Calculated properties

Vacancy-mediated migration of potassium in vanadium aluminium carbide (V<sub>2</sub>AlC) (No. 194) (on the Al sublattice, in a pair with one Al vacancy) was studied in r²SCAN, where its m_K at the TS equals 0 μ_B, its saddle-point relaxation volume equals 13.9 Å3, its shortest K–V separation in the transition-state geometry equals 2.67 Å and its shortest K–Al separation in the transition-state geometry equals 2.94 Å.